Computed values

Q: What does hybrid DFT (HSE06) give for Ta3Au2 [I4/mmm, tetragonal]?
A: The atomic volume is 17.5 Å^3/atom.

Task: estimate the rev-vdW-DF2 result for Ca2AgIn [Fm-3m, cubic].
Answer: atomic volume 26.3 Å^3/atom